{"compound": "isolated Ti⁰–V⁰ atom pair", "system": "most stable electronic state found, E = 0 for the dissociated atoms", "method": "scalar-relativistic MP2", "remark": "not checked against measurements", "V(r = 0.6 Å) [eV]": 529.5, "V(r = 0.7 Å) [eV]": 282.6, "V(r = 0.8 Å) [eV]": 159.5, "V(r = 0.9 Å) [eV]": 94.75, "V(r = 1 Å) [eV]": 54.39}
{"compound": "Si0.5Ge0.5(100)-(2×1) with its dimer atoms each bearing one H", "system": "etch step (*Ge)2(*SiH)GeH + HF(g) → (*Ge)2(*SiH)GeF + H2(g) (HF replacing H), A = 1.22 nm² per surface cell", "method": "transition-state theory on RPBE//r2SCAN+rVV10", "remark": "r2SCAN+rVV10 missed its lab check on barriers; a lower path may exist; one random arrangement of the alloy", "log10 of the rate per vacant site in s⁻¹ for barrier crossing from the gas phase, 1 Torr and 25 °C": -19.9, "log10 of the rate per vacant site in s⁻¹ for barrier crossing from the gas phase, 1 Torr and 250 °C": -9.8, "log10 of the rate per vacant site in s⁻¹ for barrier crossing from the gas phase, 1 Torr and 600 °C": -4.3}
{"compound": "protonolysis reaction Al(C2H5)3(g) + HI(g) → Al(C2H5)2I(g) + C2H6(g)", "method": "r2SCAN-D4//ωB97X-D3(BJ)", "remark": "the same calculation in ωB97M-V missed its lab check on activation energies", "H(TS) − H(separated reactants) at 298 K on the singlet (S = 0) surface [kJ mol⁻¹]": -23.0}
{"compound": "HF-induced Si–Cl bond rupture in SiH3-Cl in aqueous media", "system": "associative pathway, 3 additional explicit waters, etchant concentration 1 mol/L", "method": "ωB97M-V/SMD//B3LYP-D4", "remark": "this method missed its lab check; no saddle was found, so a constrained structure stands in for it", "electronic energy of the silicon–chlorine bond cleavage transition state (TS2) referenced to the infinitely separated reactants [kJ mol⁻¹]": -2.3}
{"compound": "NiSi", "space_group": "Pnma", "system": "free-standing 1 nm diameter [010] nanowire, 22 atoms per repeat, as Ni11Si11", "method": "DFT (r2SCAN)", "average bond length change upon relaxation from the ideal cut [%]": -1.9, "maximum wire width measured from nucleus to nucleus [angstrom]": 8.5}
{"compound": "gaseous SnMe(OMe)2", "system": "name: dimethoxo(methyl)tin", "method": "ωB97X-D3(BJ)", "energy of zero-point vibrations [eV]": 3.233}
{"compound": "amorphous In-Zn oxide (In:Zn = 1:5)", "system": "O atom (neighbours Zn at 1.94 Å (which has 4 O), Zn at 2.00 Å (4 O), Zn at 2.01 Å (4 O), Zn at 2.04 Å (4 O); 2.44 Å from the defect) at interstitial H (charge 0; as H on metal; nearest metals Zn at 1.7 Å, Zn at 1.8 Å, Zn at 2.9 Å, Zn at 3.2 Å and Zn at 3.2 Å)", "method": "LAK on r2SCAN geometries", "remark": "a learned potential made the glass; this form is never the stable one in HSE06", "¹⁷O isotropic hyperfine coupling constant [MHz]": -57.0, "¹⁷O hyperfine tensor eigenvalue closest to zero [MHz]": -31.0, "¹⁷O hyperfine principal value (intermediate in magnitude) [MHz]": -31.0, "principal value of A(¹⁷O) with the largest magnitude [MHz]": -107}
{"compound": "gaseous RhH(PF3)3", "system": "name: hydridotris(trifluorophosphine)rhodium", "method": "binary-encounter-Bethe (BEB) theory on Hartree-Fock orbitals with an ωB97M-V threshold", "remark": "not checked against measurements; Hartree-Fock's electronic state may differ from DFT's", "maximum total EI cross section [Å²]": 19.8, "electron energy at the ionization cross section maximum [eV]": 108}
{"compound": "Al3Li", "space_group": "Pm-3m, cubic", "system": "aluminum monovacancy", "method": "DFT (r2SCAN)", "remark": "not checked against measurements; its lowest form is Li vacancy plus Li on Al's site", "pair binding energy (energy released on pairing) for Li vacancy and Li on Al's site [eV]": -0.01}
{"compound": "TiO2/ZrO2 superlattice (anatase structure, (001) orientation)", "system": "3 and 1 cation planes in turn, stress-free, space group C2, the ideal anatase cell's axes a ≤ b", "method": "r2SCAN+rVV10", "remark": "not checked against measurements; the cell is polar, so this may be a frozen ferroelectric's response; its symmetry isn't settled", "ionic polarization calculated from formal charges [μC/cm2]": 3.8}
{"compound": "zinc-doped Hf0.5Zr0.5O2 in the polar Pca2_1 phase, Zn on 3.12% of cation sites with compensating V_O on 1.56% of O sites", "system": "biaxially strained (-2%) (001) film, one Zr16Hf15ZnO63 special quasi-random supercell, monodomain state, direction 1 the long axis and direction 3 the polar axis, with P measured from fluorite", "method": "DFT (LDA)", "remark": "not checked against measurements", "clamped-film piezoelectric coefficient d33,f along the film normal [pm/V]": -2.30}
{"compound": "fragmentation of adsorbed SiH2Cl2 into adsorbed SiHCl2 and one hydrogen adatom on the Si-terminated (111) face of C54 TiSi2 precovered with chlorine at an areal density of 10.3 atoms/nm²", "system": "lateral cell area: 1.36 nm²", "method": "optB88-vdW//rev-vdW-DF2", "remark": "the same calculation in rev-vdW-DF2 missed its lab check on clean surfaces' barriers; the surface itself rearranges; the layer rearranges into a higher form than its reference, and a lower one may exist; an adsorbed state may be short-lived; the layer rearranges into a lower form than its reference; the layer has a lower arrangement that the search missed; counts from the reactant's rearranged layer; the top may be too high, as its layer is in a higher form than the reactant's; may include a further rebuilding of the surface", "reverse barrier referenced to the products adsorbed separately [eV]": 1.69}
{"compound": "amorphous InGaZnO_x (In/Ga/Zn molar ratio 2/2/1)", "system": "O atom (bonded to 1 In, 1 Ga and 1 Zn at 1.81 to 2.12 Å), defect-free quenched configuration #3", "method": "LAK on r2SCAN geometries", "remark": "such values missed their lab check; a learned potential made the glass", "nuclear quadrupole coupling constant C_Q of ¹⁷O [MHz]": 4.68}
{"compound": "bixbyite indium oxide", "space_group": "Ia-3, cubic", "system": "oxygen monovacancy paired with zinc on the indium site, +1 charge state, on the indium site with 6 oxygen neighbors between 2.13 and 2.23 Å", "method": "DFT (r2SCAN)", "Bader charge of one O atom 2.0 Å from the defect center [e]": -1.27, "Bader charge of one O atom 2.1 Å from the defect center [e]": -1.29, "Bader charge of one O atom 2.5 Å from the defect center [e]": -1.28, "Bader charge of one O atom 2.7 Å from the defect center [e]": -1.28, "Bader charge of one In atom 2.8 Å from the defect center [e]": 1.87, "Bader charge of one O atom 3.2 Å from the defect center [e]": -1.28}
{"compound": "gaseous Mo(CO)5", "system": "name: pentacarbonylmolybdenum", "method": "ωB97M-V//ωB97X-D3(BJ)", "proportion of Mo 4d character in the vertically ionised molecular orbital [%]": 68, "proportion of O 2p character in the vertically ionised molecular orbital [%]": 19, "proportion of C 2p character in the vertically ionised molecular orbital [%]": 11, "r_rms of the orbital vacated on vertical ionisation [angstrom]": 1.8}
{"compound": "titanium trialuminide", "space_group": "I4/mmm, tetragonal", "system": "titanium self-interstitial, Ti–Al split dumbbell centred on an Al site, aligned close to ⟨001⟩, Al3Ti-type (D0_22) structure", "method": "RPBE + dilute-defect thermodynamics with r2SCAN vibrations", "remark": "not checked against measurements", "log10 of the equilibrium defect concentration per lattice site at 400 °C in the stoichiometric crystal": -30.2, "log₁₀ of the thermal-equilibrium defect concentration per lattice site at 400 °C for an 0.2 at.% Al excess": -34.9, "log₁₀ of the thermal-equilibrium defect concentration per lattice site at 400 °C for an 0.2 at.% Ti excess": -25.5}
{"compound": "4H-silicon carbide", "system": "mercury on the silicon site, Si(h) site, total magnetization 3 μ_B (q = +1) and 2 μ_B (q = 0)", "method": "DFT (r2SCAN)", "remark": "such values missed their lab check", "luminescence band width at 0 K for capture of an electron by the defect with charge +1 [eV]": 0.30}
{"compound": "diamond-cubic germanium", "system": "fluorine interstitial defect paired with a tin substitutional, at the measured lattice, charge -1, atom: F with 1 Sn at 2.33 Å and 9 Ge at 2.47 to 2.94 Å, part of the defect", "method": "PBEsol ΔSCF on r2SCAN geometries", "remark": "such values missed their lab check, which had only other elements; one k-point can split like atoms by about 0.3 eV", "F 1s core-level binding energy shift relative to interstitial F in charge state -1 [eV]": 0.15}
{"compound": "alpha-quartz SiO2", "space_group": "P3221", "system": "B migration by the interstitial mechanism, path: the lowest for long-range travel along one line, charge +3", "method": "DFT-PBEsol", "remark": "a rival form or path lies close; not checked against measurements", "migration volume ΔVm = ∂Em/∂P [Å3]": -7.1, "biaxial strain sensitivity of the activation energy for migration, (001) plane, tension positive [meV/%]": 36, "lowest (signed) strain coefficient of the migration energy among orientations, under uniaxial tension along [100] [meV/%]": 0, "(∂Em/∂ε)_max over orientations, uniaxial stress along [100], tension positive [meV/%]": 27}
{"compound": "amorphous InGaZnO_x (In/Ga/Zn molar ratio 4/2/3)", "system": "Zn atom (bonded to 5 O at 2.03 to 2.13 Å), defect-free quenched configuration #2", "method": "DFT (r2SCAN)", "remark": "such values missed their lab check; a learned potential made the glass", "C_Q(⁶⁷Zn) [MHz]": 6.3, "ηQ": 0.87}
{"compound": "rutile cell of 12 TiO2 formula units with 4 Ti replaced with Al and 2 O atoms removed", "system": "lowest arrangement found, stress-free, space group Pmma, the ideal rutile cell's axes a ≤ b", "method": "PBEsol on r2SCAN+rVV10 geometries", "remark": "not checked against measurements", "average BEC of O along a [e]": -2.37, "mean oxygen dynamical effective charge along the b axis [e]": -2.37, "avg. O Born effective charge (BEC, cc component) [e]": -2.86}
{"compound": "isolated Ca⁰–Ir⁰ atom pair", "system": "most stable electronic state found, E = 0 for the dissociated atoms", "method": "scalar-relativistic ωB97M-V", "remark": "not checked against measurements", "V(r = 0.3 Å) [eV]": 8766.7, "V(r = 0.35 Å) [eV]": 5875.7, "V(r = 0.4 Å) [eV]": 4042.8, "V(r = 0.45 Å) [eV]": 2843.1, "V(r = 0.5 Å) [eV]": 2049.9, "V(r = 0.6 Å) [eV]": 1137.5}
{"compound": "N dangling bond (backed by two Si) near the interface of nitrided SiO2 on Si0.75Ge0.25(110) strained to Si", "system": "0.3 Å into the amorphous SiO2 from interface 2, total charge +1, reaction: N-H → bare N + H in a nearby bond", "method": "DFT (r2SCAN)", "remark": "one path at one site in one model; the atom ends bonded to another, not bare; the bonds that change differ from those named; a carrier stays in the bands, so the reacting atoms have another charge; not checked against measurements", "back-reaction barrier, Eb,rev [eV]": 2.33, "reaction energy (negative = exothermic) [eV]": 0.71}
{"compound": "Si-O scission by HO2⁻(aq) (no O-O scission in the anion, SiO2 modeled as the cluster Si(OSiH3)3-OH)", "system": "associative pathway, 3 additional explicit waters, etchant concentration 1 mol/L", "method": "PBE0-D3(BJ)/SMD//B3LYP-D4", "remark": "this method missed its lab check", "relative Gibbs energy of the pre-reactive complex (25 °C, separated reactants as zero) [kJ mol⁻¹]": -18.3, "G_rel of the 1st TS (forming Si–O bond, 25 °C, zero at separated reactants) [kJ mol⁻¹]": 28.3, "Gibbs free energy of the intermediate (adduct) relative to the separated reactants at 25 °C [kJ mol⁻¹]": 8.5, "ΔG(TS2, Si–O cleavage + H transfer) vs. separated reactants at 25 °C [kJ mol⁻¹]": 61.2, "G_rel of the product complex (25 °C, reference: infinitely separated reactants) [kJ mol⁻¹]": 11.3}
{"compound": "B-Ta2O5", "space_group": "C2/c", "system": "P on O's site, on the 8f site with 2 Ta neighbours at a mean 1.92 Å, in the growth that favours it most, with chemical potentials relative to the elements of -0.21 eV for P and -3.59 eV for O", "method": "r2SCAN with HSE06 band edges", "remark": "a lower state may be missing; not checked against measurements", "formation energy at the VBM for charge state +3 [eV]": -7.06, "formation energy at the VBM for charge state +1 [eV]": 0.36, "formation energy at the VBM for charge state -1 [eV]": 7.44}
{"compound": "2×1-reconstructed Si(100) with both atoms of each dimer terminated by one H apiece", "system": "reaction Si-H* + B2H6 → Si-B2H5* + H2, slab cell with a surface area of 1.18 nm²", "method": "rev-vdW-DF2//r2SCAN+rVV10", "remark": "not checked against measurements; other bonds change too; the gaseous product is hardly bound there", "E(adsorbed products) − E(separated reactants) [eV]": 1.04}
{"compound": "amorphous InGaZnO_x (In/Ga/Zn molar ratio 5/1/6)", "system": "Zn atom (bonded to 4 O; 3.26 Å from the defect) at interstitial H (charge -1; as a hydroxyl; nearest metals In at 2.6 Å, Zn at 2.6 Å, In at 2.7 Å, Zn at 2.7 Å and In at 2.8 Å)", "method": "DFT (r2SCAN)", "remark": "such values missed their lab check; a learned potential made the glass; the structure isn't a minimum in HSE06; it may ionize in a larger cell; metals trap two of the electrons, and in HSE06 such forms are almost never as stable as charge +1", "C_Q(⁶⁷Zn) [MHz]": -21.8, "ηQ": 0.25}
{"compound": "zinc oxide", "space_group": "P63mc, hexagonal", "system": "O-site Te at the (11-20) prism-plane stacking fault, fault vector 1/2[1-101], defect charge q = 0", "method": "HSE06 on r2SCAN geometries", "remark": "not checked against measurements", "E_seg at the site nearest the fault plane, negative for binding [eV]": -0.642}
{"compound": "clean Ru(0001) surface", "system": "surface Ru atom (bonded to 9 Ru, and to N and Ta of the adsorbate; 0.2 Å above the adsorbate-free surface's top heavy atom; one of 3 alike) beside the adsorbed product of the step Ta(NMe2)5 → Ta(NMe2)4* + NMe2*, adsorbed at a surface density of 0.99 × 10¹⁴ per cm²", "method": "r2SCAN on r2SCAN+rVV10 geometries", "remark": "the product may have lower forms", "ground-state Bader charge of Ru [e]": -0.01, "QTAIM charge of Ru in the presence of the core hole, including the hole's charge [e]": -0.27}
{"compound": "InGaZnO4 quenched into the amorphous state at 3 K ps⁻¹", "system": "Ga atom (bonded to 4 O and 1 H; to 4 O without the defect; 1.99 Å from the defect) at an O vacancy holding one H (charge -1; as H on metal; the missing O was bonded to 1 Ga and 3 Zn; nearest metals Zn at 2.0 Å, Ga at 2.0 Å, In at 2.1 Å, Zn at 2.8 Å and Ga at 2.9 Å)", "method": "DFT (r2SCAN)", "remark": "such values missed their lab check; a learned potential made the glass; metals trap two of the electrons, and in HSE06 such forms are almost never as stable as charge +1", "⁷¹Ga C_Q [MHz]": 24.7, "ηQ": 0.54}
{"compound": "β-Si3N4(0001) with surface densities of 6.0 nm⁻² for NH2 and 6.0 nm⁻² for NH", "system": "band of the N-H stretch of weakly hydrogen-bonded NH bonded to two Si (one mode per cell) at the reacting site after the step N-MoF5* + NH3 → N-MoF4(NH2)* + HF (earlier: MoF6 binds at N-H and loses F as HF; one surface proton had also moved), A_cell = 1.5 nm²", "method": "rev-vdW-DF2", "remark": "such values missed their lab check in r2SCAN+rVV10; the product may have lower forms", "harmonic vibrational frequency [cm-1]": 3358}
{"compound": "body-centred cubic tungsten (100) surface carrying one aluminum adatom per surface cell", "system": "lateral cell area of 161 Å²", "method": "PBEsol + Boltzmann transport", "remark": "the same calculation in r2SCAN missed its lab check; the bare face reconstructs in this cell", "non-specularity 1 − p of electron scattering (0 if specular)": 0.667, "thickness-normalised excess resistivity Δρ·d for one surface of a thick film [μΩ cm nm]": 11.54, "diffuse-scattering cross-section of a single defect [Å²]": 30.2, "surface-defect resistivity increase times thickness, referred to the clean surface, per 1 nm⁻² of defects [μΩ cm nm]": 5.23}